Al at the Σ5 (310)[001] symmetric tilt grain boundary of Ir (fcc), substitutional at Ir site, 4.28 solute atoms/nm²; r2SCAN; closest Al-Ir approach: 2.41 Å; net atomic charge of the Al solute from Bader analysis: 2.28 e; expansion normal to the boundary relative to the clean boundary: -0.11 Å